DFT results

reaction H2O + Al(OH)2(OAlF2(H2O))(H2O) → AlF2(OH)(H2O) + Al(OH)3(H2O) in water, undissociated species, c = 1 mol/L, pure H2O as implicit solvent only
functional: DLPNO-CCSD(T)/CBS//B3LYP-D4 plus ωB97M-V/SMD solvation
remark: checked against only a few measurements
reaction free energy at 25 °C: 34.4 kJ mol⁻¹

CH2NH(ads) → CHNH(ads) + H(ads) on Si-terminated TaSi2(10-12)
functional: RPBE//rev-vdW-DF2
transition-state level on the energy profile, with the gas-phase reactant as zero: -0.27 eV

gas-phase reaction MoH2Cp2 + SiH3NHSiH3 → MoH(N(SiH3)2)Cp2 + H2, second reactant: a molecular model of an imide bridge; surface modeled: silicon nitride
functional: ωB97X-D3(BJ)
reaction entropy change ΔS at 298 K and a pressure of 1 bar: -82.6 J/(mol K)
vibrational zero-point term in Δ_rH: -13.7 kJ mol⁻¹

alpha-quartz silicon dioxide in P3_221, Ge–N defect pair (GeSi–NO), charge +1, spin 1, about C1 symmetry, nucleus: O with 1 Si at 1.63 Å and 1 Ge at 1.71 Å, 2.7 Å from the atom with the most spin
functional: DD-PBE0 on HSE06 geometries
isotropic ¹⁷O HFCC: -8.02 MHz
¹⁷O axial hyperfine parameter b with A∥ = a + 2b: -2.39 MHz
¹⁷O C_Q: -6.88 MHz
atomic spin population (Voronoi partitioning): 0.025 electrons

wurtzite gallium(III) nitride in P6_3mc, F–vacancy defect pair (FN–VGa), charge 0, spin 1/2, about C1 symmetry, nucleus: Ga with 4 N at 1.93 to 1.95 Å, 1.93 Å from the atom with the most spin
functional: r²SCAN on HSE06 geometries
e²qQ/h for ⁶⁹Ga: 7.57 MHz
atomic spin population (Voronoi partitioning): -0.003 electrons

monoclinic HfO2 in P21/c, Ag on Hf's site, net spin 1 μB at charge 0 and 0 μB at charge -1
functional: DFT-r2SCAN
remark: one charge is never the lowest (negative U); the host also self-traps holes; such energies were too low in their lab check
E_abs for hole photoemission to the valence band from q = 0 (vertical): 1.65 eV

reaction Ti(CH2)(CH3)Cp2* → Ti(CH3)Cp2* + CH2* on Si-terminated C54-TiSi2(111)
functional: harmonic transition-state theory on rev-vdW-DF2
remark: this method missed its lab check on barriers
base-10 logarithm of the forward reaction rate constant in s⁻¹ at 200 °C: 5.3
base-10 logarithm of the forward reaction rate constant in s⁻¹ at 300 °C: 6.6
base-10 logarithm of the forward reaction rate constant in s⁻¹ at 400 °C: 7.5
log10 of the site-normalized backward rate constant in s⁻¹ at unit coverages, 300 °C: 6.9

fourth transition state in the aqueous cleavage of the Si-O bond of Si(OSiH3)F2-OSiH3 (a cluster model of SiO2) by HF, 4 further explicit waters, etchant at 1 mol/L, associative path; at this point: Si-O breaks
functional: ωB97M-V/SMD//B3LYP-D4
Wiberg index of the scissile Si–O bond to the leaving group: 0.05
IAO charge on the central Si atom: 2.01 e
IAO charge on the leaving O: -0.91 e

polar Pca2₁ ZrO2 containing Tm on 12.5% of cation sites together with compensating O-site vacancies on 3.12% of O sites, σ = 0, Zr28Tm4O62 SQS (one configuration), monodomain, direction 1 = longest axis, direction 3 = +P defined from the fluorite structure
functional: DFT-r2SCAN
remark: not checked against measurements; the polar phase is strongly distorted; functionals disagree widely
piezoelectric tensor element e33: -0.16 C/m²

orthorhombic TaPd2 in Immm
functional: r²SCAN + SOC
remark: not checked against measurements
ballistic-limit conductance per cross-sectional area, current crossing the (001) plane: 0.468 ×10¹⁵ S/m²
ballistic-limit conductance per cross-sectional area, current crossing the (100) plane: 0.906 ×10¹⁵ S/m²
ballistic-limit conductance per cross-sectional area, current crossing the (010) plane: 0.886 ×10¹⁵ S/m²
ballistic-limit conductance per cross-sectional area, current crossing the (110) plane: 0.893 ×10¹⁵ S/m²
ballistic-limit conductance per cross-sectional area, current crossing the (101) plane: 0.891 ×10¹⁵ S/m²
ballistic-limit conductance per cross-sectional area, current crossing the (011) plane: 0.830 ×10¹⁵ S/m²

gaseous GaOI, name: iodooxogallium
functional: PBE0-D3(BJ)//ωB97X-D3(BJ)
remark: not checked against measurements; probably a little low, as the bonds to iodine come out too short
vertical electron affinity EA_v: 0.92 eV
negative-ion vertical detachment energy: 2.90 eV

amorphous In-Ga-O with In:Ga = 2:1, O atom (bonded to 2 In and 1 Ga; 3.49 Å from the defect) at interstitial H (charge -1; as H on metal; nearest metals In at 1.9 Å, In at 2.0 Å, In at 2.4 Å, Ga at 2.7 Å and Ga at 3.2 Å)
functional: DFT-r2SCAN
remark: such values missed their lab check; a learned potential made the glass; usually not the lowest form at this charge
¹⁷O quadrupole coupling C_Q (eQV_zz/h): 6.11 MHz
asymmetry parameter η of the electric field gradient tensor: 0.45

gas-phase dissociative electron attachment e⁻ + WF5(OSiMe3) → WF5⁻ + OSiMe3
functional: PBE0-D3(BJ)//ωB97X-D3(BJ)
remark: not checked against measurements
reaction threshold energy from thermochemistry at 0 K: 2.39 eV

hexagonal Sc5Ge3 in P6_3/mcm, r2SCAN lattice parameters and atomic positions
functional: r²SCAN + Boltzmann transport with a constant relaxation time
remark: this method missed its lab check on Hall coefficients for a constant mean free path
295 K ordinary Hall coeff. (low field, B along a, − for electrons, + for holes): -4.82 ×10⁻¹⁰ m³/C
R_H (ordinary, B → 0, B ∥ c, T = 295 K, negative if electron-like): -1.29 ×10⁻¹⁰ m³/C
direction-averaged ordinary low-field Hall coefficient R_H at 295 K (negative for electrons): -3.65 ×10⁻¹⁰ m³/C

amorphous InGaZnO4 of low density (5.53 g/cm³), O atom (neighbours Ga at 1.85 Å (which has 4 O), Ga at 1.90 Å (4 O), In at 2.16 Å (6 O)), defect-free, quenched sample 2
functional: r²SCAN ΔSCF
remark: not checked against measurements; a learned potential made the glass
O 1s core-level shift (CLS) from the mean O binding energy in the pristine film: 0.45 eV

Cl_O defect in a-In-Ga-Zn-O with a cation ratio of In:Ga:Zn = 3:1:1, on a host O site, original nearest neighbours Zn (2.00 Å), Zn (2.06 Å), In (2.12 Å) and In (2.21 Å)
functional: HSE06 (relaxed in HSE06)
remark: a learned potential made the glass; not checked against measurements; one site in one model
incorporation energy of ½Cl2 into the O vacancy (initial charge 0, final charge +1, Fermi energy at the CBM, negative if exothermic): -2.20 eV
incorporation energy of ½Cl2 into the O vacancy (initial charge +2, final charge +1, Fermi energy at the CBM, negative if exothermic): -1.93 eV

wurtzite-type GaN(0001) capacitor with Nb-terminated NbN(111) electrodes at zero bias, 8 cation layers thick, rock-salt NbN strained to match the film, single domain
functional: LDA on r²SCAN+rVV10 geometries
remark: the same calculation in r2SCAN+rVV10 missed its lab check; an interface reacted; a band edge is near the Fermi level in r2SCAN+rVV10, so carriers may spill into the film; includes any change in the interface's bonding
change in electron Schottky barrier height on polarization reversal (P away from minus toward the electrode): 0.55 eV

rhombohedral-stacked WSe2 bilayer in the AbA BcB configuration, out-of-plane pressure of 2 GPa, stacking labeled bottom to top, anions in uppercase
functional: optB86b-vdW
remark: not checked against measurements
calculated band-gap energy: 1.22 eV

anatase (titania), Fe-for-Ti substitution (FeTi), spin-2 defect with charge -2, near-D2d geometry
functional: PBEsol on HSE06 geometries
combined contribution of all iron atoms to the net spin magnetisation: 3.77 electrons
combined contribution of all oxygen atoms to the net spin magnetisation: 0.56 electrons
combined contribution of all titanium atoms to the net spin magnetisation: -0.33 electrons

reaction Ni(tmeda)* → Ni* + tmeda* on Ni/Si-terminated NiSi(111), tmeda: tetramethylethylenediamine
functional: r²SCAN+rVV10//rev-vdW-DF2
remark: the same calculation in rev-vdW-DF2 missed its lab check
E_a from the adsorbed reactant: 1.09 eV

tetragonal ScNi2Si2 in I4/mmm
functional: LAK
remark: not checked against measurements
ρλ along the a axis at constant λ: 11.3 ×10⁻¹⁶ Ω m²
ρλ along the c axis at constant λ: 6.62 ×10⁻¹⁶ Ω m²
ρλ averaged over directions at constant λ: 9.13 ×10⁻¹⁶ Ω m²

wz-Al0.75Sc0.25N with a cation-site La concentration of 16.7%, (0001)-oriented film at -1% epitaxial strain, biaxial, one Al28Sc12La8N48 special quasirandom structure, uniform switching through the hexagonal layered (h-BN-type) phase
functional: r²SCAN+rVV10
remark: this method missed its lab check; real films switch at far lower fields
E_c (intrinsic, max. path slope, forward): 31.1 MV/cm
E_c,int from the path's maximum slope, backward direction: 34.1 MV/cm

Ga-on-Hf substitutional defect near the amorphous HfO2/amorphous InGaZn4O7 heterointerface, 6.1 Å from interface 1 in a-HfO2, coordinated by 7 O
functional: TASK
remark: one site in one model; a metastable level in HSE06; includes a wider rearrangement of the stack; the same calculation in HSE06 missed its lab check
+1/0 trap level above the valence band edge of amorphous InGaZn4O7: 0.75 eV

alpha-aluminum oxide, F–H defect pair (F_O–H_i), charge -1, spin 1/2, about C1 symmetry, nucleus: Al with 1 H at 1.58 Å and 5 O at 1.88 to 2.15 Å, 3.6 Å from the atom with the most spin
functional: PBEsol on HSE06 geometries
remark: this charge is never the stable one
e²qQ/h of ²⁷Al: -13.6 MHz
atomic spin population (Voronoi partitioning): 0.038 electrons

gas-phase dissociative ionization e⁻ + Si(OH)(OtBu) → Si(OH) + OtBu⁺ (rearranged) + 2 e⁻
functional: CCSD(T)//ωB97X-D3(BJ)
remark: not checked against measurements
reaction threshold energy from thermochemistry at 0 K: 10.85 eV

pair of neutral Co atoms in vacuum, lowest potential curve found, separated-atom asymptote set to zero
functional: scalar-relativistic Hartree-Fock
remark: not checked against measurements
interaction potential at an internuclear distance of 1.2 Å: 33.29 eV
interaction potential at an internuclear distance of 1.3 Å: 23.46 eV
interaction potential at an internuclear distance of 1.4 Å: 16.13 eV
interaction potential at an internuclear distance of 1.5 Å: 11.40 eV
interaction potential at an internuclear distance of 1.6 Å: 8.299 eV
interaction potential at an internuclear distance of 1.8 Å: 4.821 eV

isolated neutral S–Rh atom pair, lowest potential curve found, separated-atom asymptote set to zero
functional: scalar-relativistic PBE0
remark: not checked against measurements
interaction potential at an internuclear distance of 2 Å: -3.597 eV

acac detachment on Al/Co-terminated CoAl(110) (Al(N(CH3)2)(acac) → Al(N(CH3)2) + acac, all species adsorbed), acac: acetylacetonate
functional: r²SCAN+rVV10//rev-vdW-DF2
remark: the same calculation in rev-vdW-DF2 missed its lab check; DFT didn't follow the whole path; the slab's lower magnetic state isn't used
E_a from the adsorbed reactant: 0.91 eV

aqueous [Cu(C7H6N2)(OH)], linear, singlet, ligand bound by 1 ring N, protonated at ring N; ligand, in any protonation state: benzimidazole
functional: ωB97M-V/SMD//B3LYP-D4 with no outer waters
Cu–N(ring) WBI: 0.28
Wiberg index for the copper–hydroxide bond: 0.30

Cu(111)/Al8Mo3(010) heterointerface (fcc Cu, C2/m Al8Mo3), sequence from the lowest layer up, 16:1 near-coincidence of surface cells, strains within 2.9%, 1° rotation between one crystal's close-packed rows and the next's
functional: r²SCAN + Landauer transport
remark: this method missed its lab check on sharp joins of pure metals; an idealized interface; sensitive to the cell, as the crystal has few channels; it has moments that may be an artifact
resistance-area product: 28.4 fΩ m²
average probability that an electron coming from the lower Cu is reflected: 97.8 %
mean R for electrons entering the interface from the upper Al8Mo3: 39.8 %
conductance per area from the Landauer formula: 0.02422 ×10¹⁵ S/m²

Nb in Im-3m, step along [1-11] on the (110) surface, unreconstructed, one layer high, from the vicinal (6 5 -1) surface with terraces 14.8 Å wide
functional: DFT-PBEsol
remark: such dipoles came out smaller than the few measured ones
step-induced dipole moment μ per edge repeat (μ > 0 lowers the work function): 0.279 D

Si(100)-(2×1), with one H on each dimer atom, after replacing 5.1 H per nm² by Br, 1.18 nm² cell
functional: rev-vdW-DF2//r²SCAN+rVV10
remark: r2SCAN+rVV10 missed its lab check on level shifts
change in vacuum level on surface modification, aligned to the potential in the slab interior: 0.68 eV